Computed values

DFT (r2SCAN) run on orthorhombic AlLuF₆ in C222₁ finished: net magnetic moment = 0.00 μB per atom